Simulation summary

Compound, Space group, System, Method, Remark, Substitution energy [eV]
Sc4SbS3, P63/mmc, "Pb substituting for Sb, 1 in 6", DFT (PBEsol), -, 1.1
In₅Al₃As₄Sb₄, "R3m, No. 160", "Se on the Sb site (site 4 of 4), 1 out of 12", DFT (PBEsol), doubtful: it relaxed to a cell whose proportions differ from the given one's by over 8%, -0.2
Ca₈BiSb₅, "I4̄, No. 82", "Al on the Sb site (site 1 of 2), 1 out of 10", r2SCAN meta-GGA, -, 2.0
Lu₂Si₂O₇, "C2/m, No. 12", "Cu on the Si site, 1 out of 6", GAM, doubtful: it includes the strain energy of another functional's geometry, 10.6
Lu₂C₃N₆, "R32, No. 155", "As on the N site, 1 out of 18", r2SCAN meta-GGA, -, 2.6
antiperovskite Ba₃SnO, "Pm3̄m, No. 221", "N on the O site, 1 out of 8", MACE-MPA-0 (machine-learned potential), -, 4.1
Zr₃Mo₃N₄, "R32, No. 155", "vanadium on the Zr site, 1 out of 12", HSE06 hybrid DFT, -, 1.0
FeSi-type RuSi, -, "Nb on the Ru site, 1 out of 16", HSE06 hybrid DFT, doubtful: it includes the strain energy of another functional's geometry, 1.8
ordered In₀.₄Al₀.₆P, "C2, No. 5", "Sn on the In site, 1 out of 6", DFT (PBEsol), -, 1.3
PdCu₆Zn, "P6̄m2, No. 187", "Ag on the Zn site, 1 out of 6", HSE06 hybrid DFT, -, 0.5
K2CaMgAs2, P-4m2, "Si substituting for As, 1 in 8", r2SCAN meta-GGA, -, 2.9
Cd₄Zn₂STe₅, "Cm, No. 8", "Sb on the Te site (site 1 of 5), 1 out of 15", r²SCAN+rVV10, -, 1.8